Computed values

Within DFT (r2SCAN), tetragonal CoPtGa2 (P4/mmm) is found to have a mean Bader atomic volume of cobalt of 12.1 Å³, a mean Bader atomic volume of platinum of 18.6 Å³ and a mean Bader atomic volume of gallium of 11.2 Å³.

Within DFT (r2SCAN), YTiAl4 (F-43m) is found to have a mean Bader atomic volume of yttrium of 15.9 Å³, a mean Bader atomic volume of titanium of 15.3 Å³ and a mean Bader atomic volume of aluminum of 19.5 Å³.

Within DFT (r2SCAN), orthorhombic Ag3Cd4 (Immm) is found to have a mean Bader atomic volume of silver of 19.3 Å³ and a mean Bader atomic volume of cadmium of 18.8 Å³.

Within r2SCAN+U+rVV10, orthorhombic Ag3CrCl8 (C222) is found to have a mean Bader atomic volume of silver of 17.1 Å³, a mean Bader atomic volume of chromium of 9.1 Å³ and a mean Bader atomic volume of chlorine of 27.3 Å³.